Calculated properties

formula; symmetry; case; functional; remark; surface energy [J/m2]
MgTi5N6; No. 12; (0 1 0) face, film thickness 4.5 Å; r2SCAN; -; 3.61
CoPt3Ni3; No. 160; (11-20) face, film thickness 5.3 Å; EAM (force field); -; 2.39
alpha-SrUO4; -; (11-20) face, film thickness 5.8 Å; HSE06; -; 0.88
Ta5Rh; No. 123; (1 1 0) face, film thickness 6.9 Å; PBEsol; -; 2.76
Ru3CuAl8; Immm; (010) surface, 12.5 Å film; MACE-MPA-0 (machine-learned potential); -; 1.46
Ba4SnF10; No. 87; (1 0 1) face, film thickness 10.3 Å; SevenNet-l3i5 (machine-learned potential); -; 0.44
MgSc2Au2; No. 127; (1 0 0) face, film thickness 11.5 Å; PBEsol; -; 1.54
SrPtZn; P-6m2; (11-20) surface, 6.5 Å film; MACE-MPA-0 (machine-learned potential); -; 0.81
Pd2Al; No. 62; (1 0 0) face, film thickness 5.4 Å; HISS+SOC; doubtful: it includes the strain energy of another functional's geometry; 1.73
Hf4CN; No. 65; (0 1 0) face, film thickness 7.5 Å; PBEsol; -; 2.35
Zr2Ag3; No. 139; (1 1 0) face, film thickness 4.7 Å; HSE06; doubtful: it includes the strain energy of another functional's geometry; 1.40
FrNaH2; No. 129; (1 0 0) face, film thickness 4.5 Å; PET-MAD-S 1.6 (machine-learned potential); -; 0.15
Tl5F3Br2; No. 12; (0 1 0) face, film thickness 8.6 Å; PET-MAD-S 1.6 (machine-learned potential); -; 0.11
Ti4Nb4Ir; No. 139; (1 0 0) face, film thickness 9.6 Å; HSEsol; doubtful: it includes the strain energy of another functional's geometry; 2.08
NbPd; C2/m; (100) surface, 18.1 Å film; HSE06; doubtful: it includes the strain energy of another functional's geometry; 1.95
SrNiCu2; No. 166; (10-10) face, film thickness 5.9 Å; PET-OMat-S (machine-learned potential); -; 1.21
Pt2AuSn6; No. 162; (10-10) face, film thickness 17.3 Å; r2SCAN; -; 0.92
SrPdAuAs2; P4/nmm; (100) surface, 4.5 Å film; r2SCAN; -; 0.68
ScAu3; No. 59; (0 0 1) face, film thickness 5.0 Å; r2SCAN; -; 0.94
LaTiO3; C2/m; (001) surface, 11.7 Å film; HSE06; doubtful: it includes the strain energy of another functional's geometry; 1.45
LaCr2P2; I4/mmm; (101) surface, 7.1 Å film; LDA; doubtful: it includes the strain energy of another functional's geometry; 1.79
Ta2RuN3; No. 189; (10-10) face, film thickness 4.4 Å; mBEEF; doubtful: it includes the strain energy of another functional's geometry; 3.01
Rh2WO6; No. 136; (0 0 1) face, film thickness 13.5 Å; PBEsol; -; 1.59
Mo3Ag; No. 65; (0 1 0) face, film thickness 8.7 Å; PBEsol; -; 2.35